At the the study of adsorption in HSE06+D4 (starting from r2SCAN's structures) level, the monoclinic HfLa2NiO6 (010) surface (P2_1/c, no. 14) shows an adsorption energy of hydrogen from HSE06 with the D4 dispersion correction of -0.10 eV.

According to the study of adsorption in HSE06+D4 (starting from r2SCAN's structures), the tetragonal CuNiZn2 (102) surface (P4/mmm, no. 123) has an adsorption energy of hydrogen from HSE06 with the D4 dispersion correction of -0.65 eV, an E_ads of CH3 (HSE06+D4) of 0.71 eV and a HSE06-D4 adsorption energy of H relative to that of CH3 of -1.37 eV.